First-principles data

formula  theory  remark  enthalpy of activation, ΔH‡, at T = 298 K for one step [kJ mol⁻¹]
gas-phase reaction V(OEt)4 → VH(OEt)3 + MeCHO  r²SCAN-D4//PBE0-D3(BJ)  not checked against measurements; the saddle lies below the separated products  193.5